{"compound": "gaseous AlMe(NHtBu)", "system": "name: (tert-butylamido)(methyl)aluminium", "method": "ωB97M-V//ωB97X-D3(BJ)", "Al 3p share of the orbital emptied by vertical ionization [%]": 36, "Al 3s share of the orbital emptied by vertical ionization [%]": 34, "C 2p share of the orbital emptied by vertical ionization [%]": 11, "H 1s share of the orbital emptied by vertical ionization [%]": 5, "share of the orbital emptied by vertical ionization that lies outside the free atoms' occupied shells [%]": 7, "root-mean-square radius of the orbital emptied by vertical ionization [Å]": 1.8}
{"compound": "amorphous In-Ga-Zn oxide (In:Ga:Zn = 5:1:3)", "system": "O atom (bonded to 1 In, 1 Ga and 1 Zn; 3.51 Å from the defect) at interstitial H (charge -1; as a hydroxyl; nearest metals Zn at 2.3 Å, Zn at 2.6 Å, Zn at 2.6 Å, In at 2.7 Å and Ga at 3.0 Å)", "method": "r2SCAN", "remark": "such values missed their lab check; a learned potential made the glass; it may ionize in a larger cell; metals trap two of the electrons, and in HSE06 such forms are almost never as stable as charge +1", "quadrupole coupling C_Q of ¹⁷O [MHz]": 5.39, "field-gradient asymmetry η": 0.40}
{"compound": "Ru (0001), bare", "system": "reaction C5H7O2* + H2 → Hacac + H* at a full inhibitor layer of acetylacetone (enol) (bound by Hacac → C5H7O2* + ½ H2; 2.5 per nm²), 1.57 nm² supercell", "method": "RPBE//r²SCAN+rVV10", "remark": "r2SCAN+rVV10 missed its lab check on layers' densities and losses", "transition-state energy (relative to the separated reactants) [eV]": 0.42, "largest barrier from a minimum on the path itself [eV]": 0.60, "reaction energy (from the separated reactants to the adsorbed products) [eV]": 0.30, "reaction energy (from the separated reactants to the separated products) [eV]": -0.66, "reaction energy (from the separated reactants to the separated products, with the surface annealed) [eV]": -1.01, "desorption energy of the gaseous product [eV]": -0.96}
{"compound": "interstitial H in amorphous In-Zn-O with an In/Zn atomic ratio of 1/3", "system": "q = +1, H attached to an O that binds Zn at 1.91 Å and 1.93 Å, with the second-nearest O 1.73 Å from H", "method": "r2SCAN", "remark": "a learned potential made the glass; this method's wavenumbers just missed their lab check", "harmonic O-H stretch wavenumber [cm-1]": 3158, "O-H bond length [Å]": 0.992, "Bader charge of H [e]": 0.62}
{"compound": "gas-phase EI fragmentation SbH2I + e⁻ → [SbHI]⁺ + H + 2e⁻", "method": "CCSD(T)//ωB97X-D3(BJ)", "remark": "not checked against measurements", "thermochemical threshold energy at 0 K [eV]": 10.70}
{"compound": "adsorbed CH4 on bare Ti(0001)", "system": "molecular adsorption, coverage 0.84 nm⁻²", "method": "r²SCAN+rVV10", "remark": "this method missed its lab check; the slab's magnetism is unchecked; the slab's magnetism is probably much exaggerated", "adsorption energy (negative if bound) [eV]": -0.13}
{"compound": "NbF5(g) + 13/4 Si3H8(g) → NbSi2(s) + 5/4 SiF4(g) + 13/2 SiH4(g)", "method": "CCSD(T) with measured sublimation enthalpies and rev-vdW-DF2's formation energy of the solid", "reaction enthalpy at 298 K [eV]": -6.23}
{"compound": "dissociative electron attachment to gas-phase MoH2 yielding H⁻ and MoH", "method": "r²SCAN-D4//ωB97X-D3(BJ)", "remark": "not checked against measurements", "thermochemical threshold energy at 0 K [eV]": 1.69}
{"compound": "amorphous indium gallium zinc oxide with an atomic ratio of In:Ga:Zn = 2:1:1", "system": "Ga atom (bonded to 5 O; to 4 O without the defect; 2.64 Å from the defect) at interstitial H (charge -1; as a hydroxyl; nearest metals Ga at 2.5 Å, Ga at 2.6 Å, In at 2.8 Å, Ga at 3.1 Å and Ga at 3.1 Å)", "method": "r2SCAN", "remark": "such values missed their lab check; a learned potential made the glass; it may ionize in a larger cell; metals trap two of the electrons, and in HSE06 such forms are almost never as stable as charge +1; includes a lasting rearrangement of the glass", "quadrupole coupling C_Q of ⁷¹Ga [MHz]": -24.9, "field-gradient asymmetry η": 0.32}
{"compound": "subsurface interstitial C under the Ni/Si-terminated NiSi(111) surface", "system": "axes b < a < c, 1.3 C atoms/nm², most stable site up to 2.15 Å deep", "method": "rev-vdW-DF2", "remark": "a host atom moved far off its site", "height of C above the clean surface's top atoms [Å]": -0.60, "distance from C to the nearest Si [Å]": 1.89, "distance from C to the nearest Ni [Å]": 2.01, "Bader charge of C [e]": -1.21}
{"compound": "3R-molybdenum disulphide", "space_group": "R3m", "system": "B substitutional on Mo, growth conditions chosen to minimise the dopant's formation energy, chemical potentials of -0.75 eV (B) and -2.38 eV (Mo) referenced to the elements", "method": "r²SCAN+rVV10 with HSE06 band edges", "remark": "not checked against measurements", "formation energy with Fermi level at valence band top (charge +1) [eV]": 3.92, "formation energy with Fermi level at valence band top (charge 0) [eV]": 3.70, "formation energy with Fermi level at valence band top (charge -1) [eV]": 4.09, "formation energy with Fermi level at valence band top (charge -2) [eV]": 5.13, "formation energy with Fermi level in mid gap [eV]": 3.38}
{"compound": "HgCd2", "space_group": "I4/mmm", "system": "r2SCAN-relaxed structure", "method": "r²SCAN with spin–orbit coupling", "mean Fermi velocity [×10⁵ m/s]": 13.5}